compound & case & theory & remark & result \\
\hline
amorphous Ga-Zn oxide (Ga:Zn = 2:1) & O atom (bonded to 3 Ga; 3.17 Å from the defect) at an O vacancy (charge 0; the missing O was bonded to 2 Ga and 1 Zn; nearest metals Ga at 1.5 Å, Ga at 1.5 Å, Zn at 2.3 Å, Ga at 2.9 Å and Ga at 3.3 Å) & HSE06 on r²SCAN geometries & such values missed their lab check; a learned potential made the glass; the sign means little, as η is near 1 & nuclear quadrupole coupling constant C_Q of ¹⁷O -4.25 MHz \\
amorphous In-Ga oxide (In:Ga = 1:2) & O atom (bonded to 1 In and 2 Ga at 1.81 to 2.20 Å) (the lower in coupling of 2 such), defect-free, quenched sample 6 & LAK on r²SCAN geometries & such values missed their lab check; a learned potential made the glass & nuclear quadrupole coupling constant C_Q of ¹⁷O 4.78 MHz \\
In-Ga-O in the amorphous phase (In:Ga at. ratio 1:5) & O atom (bonded to 3 Ga; 3.69 Å from the defect) at an O vacancy (charge 0; the missing O was bonded to 1 In and 2 Ga; nearest metals Ga at 1.3 Å, Ga at 1.8 Å, In at 2.4 Å, Ga at 3.3 Å and Ga at 3.6 Å) & r2SCAN & such values missed their lab check; a learned potential made the glass & nuclear quadrupole coupling constant C_Q of ¹⁷O 5.31 MHz; asymmetry parameter η of the electric field gradient tensor 0.47 \\
In-Ga-O in the amorphous phase (In:Ga at. ratio 3:1) & O atom (bonded to 3 In at 2.05 to 2.12 Å), defect-free quenched configuration #5 & LAK on r²SCAN geometries & such values missed their lab check; a learned potential made the glass & nuclear quadrupole coupling constant C_Q of ¹⁷O 4.14 MHz \\